With RPBE//rev-vdW-DF2, we obtain for the reaction HI* → H* + I* on Si-terminated ZrSi2(021) (axes c < a < b) (remark: not checked against measurements) a reaction energy (each species adsorbed separately) of -1.84 eV.
With PBE0-D3(BJ) on r2SCAN+rVV10 geometries, we obtain for the reaction Si-Si + H2 → Si-H + H-Si of one molecule with one Si-Si bond in amorphous SiO_x network with stoichiometry x = 1.5 (represented by Si₄₄O₆₆) (minimum encountered when sampling such bonds) (remark: the same calculation in r2SCAN+rVV10 missed its lab check on reaction energies; the glass is a bond-switching model) a reaction energy (from the free gas and the empty glass, negative if favourable) of -0.81 eV.
Calculations on the reaction Ni(CH2CHCH)* → Ni* + CH2CHCH* on Ni-terminated δ-Ni2Si(100) (axes b < a < c) precovered with 8.6 SiCl per nm² (periodic surface cell of 1.05 square nanometres) with rev-vdW-DF2 (remark: this method puts whole depositions too far uphill; the layer rearranges into a higher form than its reference, and a lower one may exist; the layer rearranges into a lower form than its reference; the surface itself rearranges; the layer has a lower arrangement that the search missed) yield a reaction energy (each species adsorbed separately) of 1.58 eV.
Calculations on the etch step (*Si)3Si• + XeF2(g) → (*Si)3SiF + XeF(g) (the dangling bond taking F from XeF2) on Si(111) with a single hydrogen atom chemisorbed on each first-layer silicon atom (lateral cell size: 1.15 nm²) with r2SCAN+rVV10 (remark: not checked against measurements; other bonds change too) yield a reaction energy (from the separated reactants to the separated products) of -3.27 eV and a desorption energy of the gaseous product of 2.74 eV.
With optB88-vdW//rev-vdW-DF2, we obtain for the reaction TaCp2* → Ta(Cp)* + (Cp)* on N-terminated ε-TaN(10-11) (remark: this method puts whole depositions too far uphill) a reaction energy (each species adsorbed separately) of -0.21 eV.
With RPBE//rev-vdW-DF2, we obtain for the reaction HBr* → Br* + H* on Al/Sc-terminated Al3Sc(111) precovered with 8.6 Br per nm² (1.16 nm² cell) (remark: not checked against measurements) a reaction energy (each species adsorbed separately) of 0.24 eV.
Calculations on the reaction F* + H* → HF(g) (recombinative desorption) at the two atoms of one dimer (C-F and C-H) on otherwise H-covered diamond(001)-2×1 (1.01 nm² simulation cell) with HSE06-D3(BJ)//r2SCAN+rVV10 (remark: not checked against measurements) yield a reaction energy (to the separated products) of 3.16 eV, a reaction energy (to the adsorbed products, before desorption) of 2.73 eV and a desorption energy of the gaseous product of 0.43 eV.
Calculations on the reaction O-H* + O-SiCl3* → (O)2SiCl2* + HCl (later ligand exchange; following O-H* + SiCl4 → O-SiCl3* + HCl; the grafted Si is bonded to two O of the surface) on (1̄11) surface of monoclinic HfO₂, hydroxylated with 2.3 terminal and 2.3 bridging OH per nm² (computational cell spanning 1.31 nm^2) with r2SCAN+rVV10 (remark: not checked against measurements; other bonds change too) yield a reaction energy (to the separated products) of 1.33 eV, a reaction energy (to the adsorbed products, before desorption) of 0.84 eV and a desorption energy of the gaseous product of 0.49 eV.